Calculated properties

gaseous MoMe⁻, quintet, anion of: methylmolybdenum
functional: ωB97X-D3(BJ)
Mo-C distance: 2.155 Å

amorphous InGaZnO4 (cooled at 3 K/ps), In atom (bonded to 5 O; 3.76 Å from the defect) at an O vacancy (charge +2; the missing O was bonded to 2 Ga and 2 Zn; nearest metals Ga at 2.1 Å, Zn at 2.2 Å, Zn at 2.3 Å, Ga at 2.3 Å and In at 3.4 Å)
functional: r2SCAN
remark: not checked against measurements; a learned potential made the glass; without the cell's charged background, about 0.2 eV higher per unit of positive charge; with the core hole its sign may differ
initial-state In 1s binding-energy shift (relative to its element's mean in the defect-free film): -0.09 eV
initial-state In 1s binding-energy shift (relative to the same atom without the defect): -0.04 eV

gas-phase ion-pair formation e⁻ + Ga(acac)3 → Ga(acac)2⁺ + acac⁻ + e⁻, acac: acetylacetonato
functional: ωB97M-V//ωB97X-D3(BJ)
remark: not checked against measurements
thermochemical threshold energy at 0 K: 6.03 eV

layered Al-doped Pca2₁ ZrO2, Al on 6.25% of cation sites filling adjacent cation planes ⊥ b in turn, with compensating vacancies on 1.56% of O sites, σ = 0, Zr30Al2O63 simulation cell, monodomain, direction 1 = longest axis, direction 3 = +P defined from the fluorite structure
functional: HSE06
remark: not checked against measurements
piezoelectric constant d33: -2.7 pm/V
piezoelectric constant d31: -7.5 pm/V
piezoelectric constant d32: -1.8 pm/V
piezoelectric constant d15: -6.5 pm/V
piezoelectric constant d24: 10.4 pm/V
piezoelectric constant d33,f of a clamped film (along c): -4.55 pm/V

Cl-terminated Si(001)-(2×1) with one subsurface P atom directly below the reaction site, reaction SiH4(g) + Cl* → H* + SiH3Cl(g) (exchange with a surface group; the two bonds swap partners) at a surface Si atom, 2.36 nm² simulation cell
functional: HSE06-D3(BJ)//r2SCAN+rVV10
remark: not checked against measurements; its electronic state is in doubt
activation barrier (from the adsorbed state): 1.56 eV
transition-state energy (relative to the separated reactants): 1.39 eV
reverse barrier (from the adsorbed products): 1.25 eV

SiH2BrI → SiH2Br + I (gas phase)
functional: r2SCAN-D4//ωB97X-D3(BJ)
remark: not checked against measurements
bond dissociation energy at 0 K: 3.03 eV

gas-phase ligand-exchange intermediate (reactants InCl3 + BH3, products InHCl2 + BH2Cl), on the singlet surface, new bonds made with the old ones still present
functional: ωB97X-D3(BJ)
In-Cl distance (bond that the reaction breaks): 2.43 Å
In-Cl Mayer bond order (bond that the reaction breaks): 0.54
B-H distance (bond that the reaction breaks): 1.30 Å
B-H Mayer bond order (bond that the reaction breaks): 0.62
In-H distance (bond that the reaction forms): 1.92 Å
In-H Mayer bond order (bond that the reaction forms): 0.33

aqueous cleavage of the Si-Si bond of Si(OH)-Si across the dimer of a nine-atom cage cut from Si(100) and capped with H (a cluster model of silicon) by F⁻, plus 3 explicit H2O, etchant conc. 1 M, proceeding associatively
functional: B3LYP-D4/C-PCM
remark: this method missed its lab check
Gibbs energy rise at 25 °C (between the two points that set ωB97M-V's barrier): 75.2 kJ/mol

β-trisilicon tetranitride, defect pair of a hydrogen interstitial defect and magnesium replacing silicon, charge 0, spin 1/2, about Cs symmetry, nucleus: Si with 4 N at 1.73 to 1.74 Å, 3.33 Å from the atom with the most spin, mean of 2 alike
functional: HSE06
remark: the isotropic part lacks core polarization
principal ²⁹Si hyperfine value (smallest in size): 2.53 MHz
principal ²⁹Si hyperfine value (middle in size): 4.23 MHz
principal ²⁹Si hyperfine value (largest in size): 4.41 MHz

second intermediate in the aqueous cleavage of the Si-N bond of Si(NHSiH3)(NH2)2-NHSiH3 (a cluster model of silicon nitride) by F⁻, 3 further explicit waters, etchant at 1 mol/L, associative path; at this point: adduct
functional: B3LYP-D4/C-PCM
Si-N distance (bond to the leaving group): 2.031 Å
Si-F distance (new bond): 1.738 Å
angle between the new bond and the bond to the leaving group: 179 degrees

single Cu adatom at an Bi-substituted A-type step of Cu(111), with every second edge atom replaced by Bi
functional: transition-state theory on r2SCAN+rVV10
remark: this method missed its lab check on barriers; the adatom is metastable, as it's lower once it enters or rearranges the surface; the added element's arrangement is assumed
rate per path of descending the step by a hop (25 °C): 0.00061 s⁻¹
rate per path of descending the step by a hop (100 °C): 0.90 s⁻¹
rate per path of descending the step by a hop (250 °C): 3700 s⁻¹
rate per path of descending the step by a hop (400 °C): 370000 s⁻¹

isolated Ar⁰–La⁰ atom pair, unrestricted formalism, lowest electronic state obtained
functional: scalar-relativistic r2SCAN
expectation value of S² (2 Å apart): 0.78
expectation value of S² (2.2 Å apart): 1.46
expectation value of S² (2.4 Å apart): 1.51
expectation value of S² (2.6 Å apart): 1.55
expectation value of S² (2.8 Å apart): 1.57
expectation value of S² (3 Å apart): 3.75

a-InGaZnO (In:Ga:Zn = 1:3:2), In atom (with a share of the trapped electrons; neighbours O at 2.19, 2.23, 2.35, 2.45 and 2.55 Å; nearest metal Zn at 2.72 Å; 2.04 Å from the defect) at an O vacancy (charge 0; the missing O was bonded to 1 In, 1 Ga and 1 Zn; nearest metals Zn at 1.7 Å, In at 2.0 Å, Ga at 2.6 Å, Zn at 3.2 Å and Ga at 3.6 Å)
functional: r2SCAN ΔSCF
remark: not checked against measurements; a learned potential made the glass
core-level In 3d binding-energy shift (relative to its element's mean in the defect-free film): -0.61 eV

rock salt ZnO with uncompensated vacancies on 6.25% of the O sites, unstrained Zn48O45 supercell
functional: HSE06 on r2SCAN+rVV10 geometries
remark: this method missed its lab check; an electronic state is unsure
calculated band gap (counting any defect levels): 0.96 eV

bare Ru(0001) surface, reaction HfI4 → HfI3* + I* at a full inhibitor layer of ethanol (bound by EtOH → C2H5O* + ½ H2; 5.7 per nm²), less one molecule per cell,, at a gas pressure of 10 Pa, in a 1.57 nm² simulation cell
functional: transition-state theory on rev-vdW-DF2//r2SCAN+rVV10
remark: not checked against measurements; from a constrained structure, not a true saddle; the inhibitors move aside, over an unknown barrier; the rate leaves out the wait in a deeper state, so may be far too fast; the top may be a constrained point on the way into the layer; with estimated vibrations
Arrhenius activation energy of the reaction from the adsorbed state (250 °C): 0.08 eV
log10 of the rate constant of the reaction from the adsorbed state in s⁻¹ (250 °C): 11.3
log10 of the reverse rate constant in s⁻¹ (250 °C): -11.9
log10 of the reaction probability per collision (250 °C): -3.5

the reaction CF4* → CF3* + F* on Ir(111)
functional: harmonic transition-state theory on rev-vdW-DF2
remark: this method missed its lab check on barriers
log10 of the forward rate constant in s⁻¹ (200 °C): -8.2
log10 of the forward rate constant in s⁻¹ (300 °C): -4.5
log10 of the forward rate constant in s⁻¹ (400 °C): -1.8
log10 of the backward rate constant in s⁻¹ (300 °C, per site at unit coverages): -5.5
log10 of the reaction probability per collision from the gas (300 °C): -17.9